Calculated properties

PET-OMat-S (machine-learned potential) run on Pt5NiGe3 (Amm2) finished: mean atomic volume = 15.3 Å³ per atom
MACE-MPA-0 (machine-learned potential) run on TiIrCoCu (Pmmm) finished: bulk modulus B0 = 219 GPa
GW (G0W0@PBEsol) run on Cu2ZnSiS3Te (Cc) finished: calculated VBM–CBM gap = 0.84 eV
mTASK run on RbNbI5Cl (P1) (remark: doubtful) finished: conduction-band effective mass = 1.37 m0
PET-OMAD-S (machine-learned potential) run on LaAg5Se4 (C2/m) finished: formation energy = -0.48 eV/atom
PET-OMat-S (machine-learned potential) run on Cs4Cu4Tl4BiSb3 (R3m) finished: bulk modulus B0 = 21 GPa
optB88-vdW run on Pd2AgCu2In (P-6m2), at the lattice parameters of Ni2AgCu2In finished: DOS near EF (about ±0.2 eV) = 0.310 states/eV per atom
DFT-PBEsol run on Zr8Ir5RhFe2 (Cm) finished: formation energy = -0.65 eV/atom
DFT-PBEsol run on Sr2ZrPdO6 (P4/mmm), P4/mmm ordering, 33% unlike pairs finished: mean atomic volume = 13.3 Å³ per atom
PET-OMat-S (machine-learned potential) run on NbMoPt6 (P4/mmm), (001) plane strained biaxially by -1.5%, remaining dimensions unchanged finished: E_strained − E_unstrained = 12.79 meV per atom, half-trace of the in-plane stress tensor (compression negative) = -9.062 GPa
DFT-r2SCAN run on RhSn2 (Fm-3m) finished: bulk modulus B0 = 114 GPa
mBEEF run on Zr5Sb (Cmmm) finished: DOS near EF (about ±0.2 eV) = 1.094 states/eV per atom
DFT-PBEsol run on ordered Mg0.25Hg0.75Se0.5Te0.5 (Cmm2) finished: mean atomic volume = 31.1 Å³ per atom
DFT-PBEsol run on α-UH2O4, (100) biaxial strain, ε = +3% finished: ε(0) = 10.5
DFT-PBEsol run on NbTaCo3Ir (R3m) finished: formation energy = -0.29 eV/atom
PBE0 run on Ag2PtI3Br (Amm2), at the lattice parameters of K2PtI3Br finished: calculated VBM–CBM gap = 2.04 eV